According to PBE, ordered Mg0.8Zn0.2O (space group Immm, No. 71) (using the Mg4CdO5 cell parameters) has a hole mass (harmonic mean over directions) of 2.417 m_e. At the PBE level, CdZn5S5Se (space group P3m1, No. 156) shows a lattice constant a of 3.930 Å, a lattice constant c of 19.39 Å, a density of 4.345 g/cm³, a mean distance to the nearest neighbour of 2.380 Å, a shortest distance from Se to its first shell of neighbours of 2.442 Å and a longest distance from Se to its first shell of neighbours of 2.475 Å. According to PBEsol, CsSnI2Br (space group Imma, No. 74) (atomic ordering with C2/m symmetry) has an energy relative to the P4/mmm order of 2.334 meV/atom. At the PBEsol level, Ru7Co intermetallic (space group Amm2, No. 38) (uniaxial [001] strain of +1%, laterally clamped) shows a mean distance to the nearest neighbour of 2.588 Å, a shortest distance from Ru to its first shell of neighbours of 2.577 Å and a longest distance from Ru to its first shell of neighbours of 2.725 Å. At the PBEsol level, the titanium tantalum vanadium silicide TiTaVSi6 (space group P2, No. 3) (+3% uniaxial strain parallel to [010]) shows a volume of 13.9 Å³ per atom. At the r2SCAN+D4 level, a sheet of Al2SeS (+3% biaxial strain in its plane) shows an electron affinity of 3.91 eV. At the MACE-MPA-0 (machine-learned potential) level, NiAg9 (space group P-6m2) shows an elastic constant C44 of 23.75 GPa, a Poisson's ratio (Hill average) of 0.344, a longitudinal speed of sound in a polycrystal of 3.554 km/s, a transverse speed of sound in a polycrystal of 1.732 km/s and an elastic Debye temperature of 223.6 K. At the LAK level, Mg2ZnO3 (space group P3m1) (P3m1 order with 33% unlike pairs) shows a calculated band gap of 2.73 eV.